Computed values

We ran r²SCAN+D3(BJ) on a neutral vacancy on the sulfur sublattice (site 2 of 2) in triclinic AuSbS2 (P-1, no. 2) (32-atom cell, chemical potentials of the pure elements) and found that its formation energy is 1.67 eV.
When a neutral Se vacancy (next to 3 Bi) in In2Bi2Se5 (P-3m1) (36-atom cell, from the pure elements) is calculated with vdW-DF3-opt1, the formation energy is 1.40 eV.
We ran PBEsol on neutral boron on the iridium site in hexagonal HfIr3B4 (P63/m, no. 176) (32-atom cell, chemical potentials of the pure elements) and found that its formation energy is 2.80 eV.
When a neutral C-on-Si antisite in Sc3SiC (Pm-3m) (35-atom cell, from the pure elements) is calculated with HSE06 (remark: doubtful: it includes the strain energy of another functional's geometry), the formation energy is 4.22 eV.
We ran r2SCAN on neutral selenium on the tellurium site in monoclinic LaAgSeTe (P21/c, no. 14) (32-atom cell, chemical potentials of the pure elements) and found that its formation energy is -0.34 eV.
We ran MACE-MPA-0 (machine-learned potential) on neutral germanium on the titanium site (14-fold site) in orthorhombic Ti5Ge3 (Fmmm, no. 69) (32-atom host supercell, Ti-rich regime) and found that its formation energy is 3.54 eV.
We ran GAM on a neutral vacancy on the titanium sublattice in rhombohedral MnTiF6 (manganese fluorotitanate) (R-3, no. 148) (32-atom cell, chemical potentials of the pure elements) (remark: doubtful: it includes the strain energy of another functional's geometry) and found that its formation energy is 13.35 eV.
When a neutral vacancy on the silver sublattice (6-fold site) in cubic SrAg5 (F-43m, no. 216) (24-atom host supercell, Ag-rich regime) is calculated with HSE06 (remark: doubtful: it includes the strain energy of another functional's geometry), the formation energy is 0.49 eV.
When neutral yttrium on the bismuth site in monoclinic Y4BiAs2Se (P2/m, no. 10) (32-atom cell, chemical potentials of the pure elements) is calculated with PBEsol, the formation energy is 5.35 eV.
We ran PET-OMat-S (machine-learned potential) on a neutral vacancy on the boron sublattice in orthorhombic SrIr2B2 (Fddd, no. 70) (30-atom cell, chemical potentials of the pure elements) and found that its formation energy is 2.03 eV.
We ran r2SCAN on a neutral Se vacancy (site 4 of 7) in Cd6Zn2SSe7 (P3m1) (48-atom cell, from the pure elements) and found that its formation energy is 2.87 eV.
We ran PET-OMat-S (machine-learned potential) on a neutral vacancy on the scandium sublattice in tetragonal La2Sc2Ge2N (I4/mmm, no. 139) (35-atom cell, chemical potentials of the pure elements) and found that its formation energy is 2.62 eV.
When neutral zinc on the tin site (site 2 of 3) in tetragonal Sr2CaZn3Sn4 (P-4m2, no. 115) (30-atom cell, chemical potentials of the pure elements) is calculated with r2SCAN, the formation energy is 0.29 eV.
We ran r2SCAN on neutral carbon at an interstitial site in rhombohedral CuSn2SeS3 (R-3m, no. 166) (28-atom cell, chemical potentials of the pure elements) and found that its formation energy is 2.77 eV.
We ran vdW-DF2 on neutral gold on the tin site (8-fold site) in triclinic Ca3Au8Sn3 (P-1, no. 2) (28-atom cell, chemical potentials of the pure elements) (remark: doubtful: it includes the strain energy of another functional's geometry) and found that its formation energy is -0.51 eV.
When neutral hydrogen at an interstitial site in tetragonal MoSi (P4/nmm, no. 129) (32-atom host supercell, Mo-rich regime) is calculated with PET-MAD-S 1.6 (machine-learned potential), the formation energy is 0.37 eV.
When neutral cadmium on the zinc site (site 1 of 4) in monoclinic ordered Cd0.2Zn0.8S (Cm, no. 8) (30-atom cell, chemical potentials of the pure elements) is calculated with PBEsol, the formation energy is 0.48 eV.
We ran PBEsol on a neutral vacancy on the palladium sublattice in rhombohedral Ba2PdSe (R-3m, no. 166) (28-atom cell, chemical potentials of the pure elements) and found that its formation energy is 0.20 eV.
We ran PET-OMat-S+D3(BJ) (machine-learned potential) on neutral zinc on the cadmium site (site 3 of 4) in monoclinic MgCd4Zn3S8 (Cm, no. 8) (32-atom cell, chemical potentials of the pure elements) and found that its formation energy is -0.40 eV.
When a neutral Ga vacancy in LiGaI4 (I-4) (48-atom cell, from the pure elements) is calculated with HSE06 (remark: doubtful: it includes the strain energy of another functional's geometry), the formation energy is 3.95 eV.
When a neutral vacancy on the gallium sublattice (site 3 of 6) in monoclinic ordered GaAs0.25Sb0.75 (Cm, no. 8) (32-atom cell, chemical potentials of the pure elements) is calculated with PET-OMAD-S (machine-learned potential), the formation energy is 1.98 eV.
We ran PET-OMat-S (machine-learned potential) on neutral indium on the gold site (next to 6 Au, 1 In, 3 Mg and 4 Sc) in rhombohedral MgSc2Au4In (R-3m, no. 166) (32-atom cell, chemical potentials of the pure elements) and found that its formation energy is 0.90 eV.
We ran r2SCAN on neutral iron on the manganese site in tetragonal MnFe3N4 (I-42m, no. 121) (32-atom cell, chemical potentials of the pure elements) and found that its formation energy is 0.45 eV.
When neutral platinum on the iridium site in tetragonal CaIrPtSi2 (P4/nmm, no. 129) (30-atom cell, chemical potentials of the pure elements) is calculated with rMS-RPBEl (remark: doubtful: it includes the strain energy of another functional's geometry), the formation energy is -0.20 eV.
When neutral selenium on the tellurium site (site 2 of 4) in triclinic Cd6ZnSe3Te4 (P1, no. 1) (28-atom cell, chemical potentials of the pure elements) is calculated with r2SCAN, the formation energy is -0.41 eV.
When a neutral vacancy on the aluminum sublattice in hexagonal MgV4AlC2 (P-6m2, no. 187) (32-atom cell, chemical potentials of the pure elements) is calculated with r2SCAN, the formation energy is 3.08 eV.
When a neutral vacancy on the molybdenum sublattice (site 2 of 2) in orthorhombic Mo2IrRh (Pmm2, no. 25) (32-atom cell, chemical potentials of the pure elements) is calculated with r²SCAN+SOC, the formation energy is 2.97 eV.
We ran r2SCAN on neutral phosphorus on the selenium site in hexagonal Ti4C2PSe (P-6m2, no. 187) (32-atom cell, chemical potentials of the pure elements) and found that its formation energy is 0.41 eV.
We ran HSE06 on a neutral vacancy on the phosphorus sublattice (site 2 of 3) in monoclinic ordered InP0.5Sb0.5 (Pm, no. 6) (24-atom cell, chemical potentials of the pure elements) (remark: doubtful: it includes the strain energy of another functional's geometry) and found that its formation energy is 2.65 eV.
When a neutral aluminum self-interstitial in orthorhombic La2Pt4AlSi3 (C222, no. 21) (30-atom cell, chemical potentials of the pure elements) is calculated with GAM (remark: doubtful: it includes the strain energy of another functional's geometry), the formation energy is 2.76 eV.
We ran PBEsol on a neutral vacancy on the yttrium sublattice in monoclinic Y2Pt2In3 (C2/m, no. 12) (28-atom cell, chemical potentials of the pure elements) and found that its formation energy is 3.16 eV.
When a neutral vacancy on the sulfur sublattice (site 2 of 3) in a sheet of ordered PtS0.75Se1.25 (36-atom cell, chemical potentials of the pure elements) is calculated with r2SCAN, the formation energy is 2.20 eV.